Computed values

Q: What does DFT (PBEsol) give for a (10$\bar{1}$0)-oriented surface of S1 Sb2 Y3 (space group P$\bar{3}$m1) (film thickness 3.6 Å)?
A: The WF is 4.39 eV.

Task: estimate the DFT (r2SCAN) result for a (010)-oriented surface of As1 Se5 Y6 (space group C2/m) (film thickness 12.1 Å).
Answer: average nearest-neighbour interatomic distance 2.822 Å, film thickness measured between the outermost atomic centers 10.43 Å and separation of the closest pair of atoms 2.749 Å

Task: estimate the DFT (PBEsol) result for a neutral Sr vacancy in Sr2HfPtO6 (space group C2/m) (30-atom cell) (remark: doubtful: the moment doesn't fit the electron count, so bands are partly filled on this k-mesh).
Answer: total magnetization of the cell 0.939 Bohr magnetons and maximum spin magnetic moment on a single atom 0.144 Bohr magnetons

Q: What does MACE-MPA-0 (machine-learned potential) give for La2 Sn2 Sr1 (space group P4/mbm)?
A: The bulk elastic modulus is 37 GPa.

Q: What does DFT (r2SCAN) give for a (100)-oriented surface of In1 Ni3 (space group I4/mmm) (film thickness 3.8 Å)?
A: The D(E) averaged from about 0.2 eV below to about 0.2 eV above E$_{F}$ is 0.932 states/eV per atom, the spin polarization P close to the Fermi level is -52.11 % and the maximum spin magnetic moment on a single atom is 0.771 Bohr magnetons.

Q: What does r2SCAN+D3(BJ)-ATM+SOC give for S4 Se4 Ta1 W3 (space group Cm)?
A: The D(E) averaged from about 0.4 eV below to about 0.4 eV above E$_{F}$ is 0.243 states/eV per atom.

Q: What does DFT (PBEsol) give for the (11-20) surface of Sr3Ca5 (space group R-3m) (10.0 Å film)?
A: The WF is 2.72 eV.

Task: estimate the DFT (LDA) result for Al1 Co3 Mn2 (space group Cmmm).
Answer: net magnetization 1.34 μ_B/atom

Q: What does DFT (r2SCAN) give for Ag3 Cd4 Mg2 Y3 (space group Imm2)?
A: The formation enthalpy is -0.27 eV per atom.

Q: What does PET-OMat-S (machine-learned potential) give for a neutral Ge vacancy in RuCo3Ge3Si (space group R3) (32-atom cell, from the pure elements)?
A: The formation energy E$_{f}$ is 1.65 eV.

Task: estimate the DFT (PBEsol) result for a Cu substitutional on Ni (site 1 of 8) in Co4 Fe3 Mn1 Ni8 (space group Pmm2) (12.5% Cu substitution).
Answer: D(E) averaged from about 0.4 eV below to about 0.4 eV above E$_{F}$ 0.924 states/eV per atom, spin polarization P close to the Fermi level -27.30 %, total magnetization of the cell 21.75 Bohr magnetons and maximum spin magnetic moment on a single atom 3.145 Bohr magnetons

Task: estimate the hybrid DFT (HSE06) result for the (110) surface of SrCaAg (space group C2/m) (8.1 Å film).
Answer: calculated bandgap energy 0.00 eV

Q: What does DFT (r2SCAN) give for a (100)-oriented surface of Ni1 P3 Si2 (space group Imm2) (film thickness 5.2 Å)?
A: The WF is 5.20 eV.

Q: What does r2SCAN+SOC give for La2 Pd6 Sn1 (space group P$\bar{3}$) (remark: doubtful: the average over energy may be far from the value at the Fermi level itself, and can even change the other way)?
A: The D(E) averaged from about 0.4 eV below to about 0.4 eV above E$_{F}$ is 0.504 states/eV per atom.

Task: estimate the MACE-MPA-0 (machine-learned potential) result for Yb2Ni4As3P (space group Amm2).
Answer: transverse sound velocity v$_{t}$ of the polycrystalline aggregate 2.285 km/s and Θ$_{D}$ (elastic) 303.7 K

Task: estimate the DFT (PBEsol) result for a Ru substitutional on Rh (5-fold site) in Hf1 Rh6 Si4 (space group P$\bar{6}$m2) (1 out of 18).
Answer: D(E) averaged from about 0.4 eV below to about 0.4 eV above E$_{F}$ 0.407 states/eV per atom

Task: estimate the TM result for Sc3PdPt2Sn3 (space group P-62m).
Answer: reflectance (589 nm) 54.43 %, refractive index at a wavelength of 589 nm 3.739, extinction coefficient κ (λ = 589 nm) 3.219, refractive index at a wavelength of 193 nm 1.357 and extinction coefficient κ (λ = 193 nm) 2.350

Task: estimate the DFT (PBEsol) result for a Cd substitutional on Co in Co1 Fe1 Mn2 N4 (space group I$\bar{4}$) (1 out of 4).
Answer: energy of substitution 2.20 eV

Task: estimate the MACE-MPA-0 (machine-learned potential) result for a Mn substitutional on Nb in Nb1 W3 (space group P4$_{2}$/mmc) (1 out of 8).
Answer: energy of substitution 0.52 eV

Q: What does DD-r2SCANH give for a Cl substitutional on O (4-fold site) in La4 O12 Zr3 (space group R$\bar{3}$) (1 out of 24) (remark: doubtful: the moment doesn't fit the electron count, so bands are partly filled on this k-mesh)?
A: The calculated widest gap in the density of states around E$_{F}$ is 5.148 eV, the calculated electronic gap between occupied and empty levels is 0.000 eV, the total magnetization of the cell is 0.778 Bohr magnetons and the maximum spin magnetic moment on a single atom is 0.167 Bohr magnetons.

Q: What does PET-MAD-S 1.6 (machine-learned potential) give for ScAuZnAl (space group F-43m)?
A: The modulus of rigidity (Hill average) is 27.46 GPa, the E$_{VRH}$ is 75.24 GPa, the elastic stiffness constant C$_{11}$ is 121.0 GPa, the elastic stiffness constant C$_{12}$ is 84.53 GPa, the elastic stiffness constant C$_{44}$ is 36.13 GPa and the isotropic Poisson ratio (VRH) is 0.370.

Q: What does DFT (r2SCAN) give for YPd6Sb4 (space group P-6m2)?
A: The D(E) averaged from about 0.4 eV below to about 0.4 eV above E$_{F}$ is 0.422 states/eV per atom.

Task: estimate the r2SCAN+rVV10 result for a Cd substitutional on Rh in Rh3 W1 (space group P6$_{3}$/mmc) (1 out of 18).
Answer: energy of substitution 1.64 eV

Task: estimate the rigid-ion Morse (force field) result for Ba2 O9 Si3 Sr1 (space group R$\bar{3}$m).
Answer: modulus of rigidity (Hill average) 66.38 GPa, E$_{VRH}$ 172.3 GPa, elastic stiffness constant C$_{11}$ 231.8 GPa, elastic stiffness constant C$_{12}$ 110.7 GPa, elastic stiffness constant C$_{13}$ 50.97 GPa and elastic stiffness constant C$_{33}$ 404.2 GPa

Q: What does DFT (PBEsol) give for a Cd substitutional on Au (6-fold site) in Au1 O1 Sc1 Se1 (space group P2$_{1}$) (1 out of 8)?
A: The atomic volume change ΔΩ/Ω$_{0}$ is -4.563 %.

Task: estimate the DFT (r2SCAN) result for the (001) surface of Cs4RuO4 (space group I4/m) (5.9 Å film) (remark: not the ground state).
Answer: electron affinity 1.16 eV

Q: What does HISS give for a (001)-oriented surface of Au1 La1 Pd2 (space group Pmma) (film thickness 20.5 Å)?
A: The D(E) averaged from about 0.2 eV below to about 0.2 eV above E$_{F}$ is 0.292 states/eV per atom.

Task: estimate the DFT (PBEsol) result for Co1 Ge4 Pt2 (space group C2/m).
Answer: formation enthalpy -0.37 eV per atom

Task: estimate the DFT (PBEsol) result for a Na substitutional on Si in Al1 Co2 Si2 (space group P$\bar{3}$m1) (8.33% Na substitution).
Answer: D(E) averaged from about 0.4 eV below to about 0.4 eV above E$_{F}$ 0.483 states/eV per atom

Q: What does BLYP give for Au1 Pd2 Zn1 (space group P4/mmm)?
A: The D(E) averaged from about 0.4 eV below to about 0.4 eV above E$_{F}$ is 0.265 states/eV per atom.

Task: estimate the DFT (r2SCAN) result for Co4 Ni4 Pt5 (space group I4/m) (remark: doubtful: it includes the strain energy of another functional's geometry).
Answer: formation enthalpy -0.09 eV per atom

Task: estimate the optB88-vdW result for Al4 Pt1 Rh2 (space group C2/m).
Answer: D(E) averaged from about 0.4 eV below to about 0.4 eV above E$_{F}$ 0.285 states/eV per atom